Simulation summary

## MgZn2O3 (Imm2)
PBEsol results
volume per atom: 11.8 Å^3/atom

## Mg2Hg2S3Se (11-20) (R3m, no. 160), 6.3 Å thick film
r2SCAN results
mean nearest-neighbour distance: 2.436 Å
height difference between the highest and lowest nuclei in the film: 4.519 Å
smallest interatomic separation: 2.383 Å